Calculated properties

Calculations on the reaction HfCp(NMe2)3 → C11H22HfN3* + H* (by C-H scission, on the surface's metal atoms; HfCp(NMe2)3 = (cyclopentadienyl)tris(dimethylamido)hafnium) on clean distorted cubic-phase TaN(100) (1.54 nm² of surface per supercell) with rev-vdW-DF2//r2SCAN+rVV10 (remark: r2SCAN+rVV10 missed its lab check on barriers; a structure isn't fully relaxed; includes a rearrangement of the surface; its electronic state is in doubt; the ideal slab's distortion is peculiar to this cell) yield an activation barrier (from the adsorbed state) of 1.05 eV. With r2SCAN+rVV10, we obtain for the reaction Si-H* + RuO4 → Si-(RuO4·H)* on (101) face of α-cristobalite (SiO$_{2}$) bearing 4.9 silicon–hydrogen bonds per square nanometer (1.63 nm² of surface per supercell) (remark: this method missed its lab check on barriers; a lower, reacted state exists) an activation barrier (from the adsorbed state) of 0.45 eV. With ωB97M-V//r2SCAN+rVV10, we obtain for the reaction O-H* + Si2H6 → O-SiH3* + SiH4 on a-HfO$_{2}$ (6.7 OH/nm²) (1.19 nm² of surface per supercell) (remark: r2SCAN+rVV10 missed its lab check on barriers; one patch of a glass that a learned potential made) an activation barrier (from the adsorbed state) of 1.07 eV and a transition-state energy (relative to the separated reactants) of 0.40 eV. Calculations on the reaction Mo(C6H6)(C6H6·H)* + H2 → MoH(C6H6)(C6H6·H)* + H* (with that H on an atom that held the fragment) on amorphous Ta2O5 with 4.7 OH per nm², carrying the product of O-H* + Mo(C6H6)2 → O-Mo(C6H6)(C6H6·H)* (1.27 nm² cell) with r2SCAN+rVV10 (remark: not checked against measurements; a lower path may exist; one patch of a glass that a learned potential made; the slab has a lower form) yield an activation barrier (from the adsorbed state) of 1.22 eV and a transition-state energy (relative to the separated reactants) of 1.15 eV. Calculations on the reaction Si-H* + MoF6 → Si-F* + MoHF5 on β-Si$_{3}$N$_{4}$(0001) (surface groups per nm²: 6.0 Si-H, 6.0 NH) (1.50 nm² of surface per supercell) with optB88-vdW//r2SCAN+rVV10 (remark: r2SCAN+rVV10 missed its lab check on barriers; includes a rearrangement of the surface; the adsorbed molecule has a nearly broken bond) yield an activation barrier (from the adsorbed state) of 1.74 eV. With optB88-vdW//r2SCAN+rVV10, we obtain for the reaction Si(OH)(OtBu)3 → C12H27O4Si* + H* (by O-H scission; Si(OH)(OtBu)3 = tris(tert-butoxy)(hydroxy)silane) on bare Cu(111) (1.48 nm² cell) (remark: r2SCAN+rVV10 missed its lab check on barriers) an activation barrier (from the adsorbed state) of 1.01 eV and a transition-state energy (relative to the separated reactants) of -0.22 eV. Calculations on the reaction ZrCp(NMe2)3 → C11H22N3Zr* + H* (by C-H scission, with the H going to the surface's N; ZrCp(NMe2)3 = (cyclopentadienyl)tris(dimethylamido)zirconium) on clean TiN(100) (1.16 nm² of surface per supercell) with r2SCAN+rVV10 (remark: this method missed its lab check on barriers; crowded by its periodic images) yield an activation barrier (from the adsorbed state) of 1.25 eV and a transition-state energy (relative to the separated reactants) of -1.19 eV. Calculations on the reaction Ru(cymene)* + H2 → RuH(cymene)* + H* (with that H on an atom that held the fragment) on amorphous MoO3 with 4.1 OH per nm² (a model of molybdenum's native oxide), carrying the product of Ru(cymene)(chd) → Ru(cymene)* + chd (1.46 nm² of surface per supercell) with rev-vdW-DF2//r2SCAN+rVV10 (remark: not checked against measurements; a lower path may exist; from a constrained structure, not a true saddle; includes a rearrangement of the surface; one patch of a glass that a learned potential made; the precursor's own reaction is doubtful) yield an activation barrier (from the adsorbed state) of 0.28 eV. Calculations on the reaction Ta(NtBu)(NMe2)3 → Ta(NtBu)(NMe2)2* + NMe2* (Ta(NtBu)(NMe2)3 = (tert-butylimido)tris(dimethylamido)tantalum) at a full inhibitor layer of aniline (bound by aniline → C6H6N* + ½ H2; 2.7 per nm²), less one molecule per cell, on clean W(110) surface (1.48 nm² of surface per supercell) with rev-vdW-DF2//r2SCAN+rVV10 (remark: not checked against measurements; its electronic state is in doubt) yield an activation barrier (from the adsorbed state) of 1.08 eV. Calculations on the reaction C3H9OSi* + H2O → C3H10OSi + OH* at a full inhibitor layer of (dimethylamino)trimethylsilane (bound by SiMe3(NMe2) + H* → SiC3H9* + C2H7N; 2.8 per nm²) on wurtzite CoO(0001) with 5.7 bridging OH per nm² (a model of cobalt's native oxide) (1.40 nm² cell) with optB88-vdW//r2SCAN+rVV10 (remark: r2SCAN+rVV10 missed its lab check on layers' densities and losses; a higher saddle may lie on the way; includes a rearrangement of the surface; the saddle may be that of another motion; the top comes before the co-reactant splits; this method nearly closes the oxide's gap) yield an activation barrier (from the adsorbed state) of 0.75 eV. With HSE06-D3(BJ)//r2SCAN+rVV10, we obtain for the reaction N-H* + Hf(OtBu)4 → N-Hf(OtBu)3* + tBuOH (Hf(OtBu)4 = tetrakis(tert-butoxo)hafnium) on amorphous Si2N2O with 1.7 NH2, 3.4 OH and 3.4 NH per nm² (1.18 nm² cell) (remark: r2SCAN+rVV10 missed its lab check on barriers; a lower, reacted state exists; crowded by its periodic images; its edge-sharing tetrahedra may be unusually reactive; one patch of a glass that a learned potential made; the slab has a lower form) an activation barrier (from the adsorbed state) of 0.67 eV. With RPBE//r2SCAN+rVV10, we obtain for the reaction SiMe3(NMe2) → C5H14NSi* + H* (by C-H scission, on the surface's metal atoms; SiMe3(NMe2) = (dimethylamino)trimethylsilane) on bare β-Mo2N(001) (1.44 nm² of surface per supercell) (remark: r2SCAN+rVV10 missed its lab check on barriers; its electronic state is in doubt; r2SCAN+rVV10's magnetism here may be an artefact; the slab has a lower form) an activation barrier (from the adsorbed state) of 0.69 eV and a transition-state energy (relative to the separated reactants) of 1.21 eV.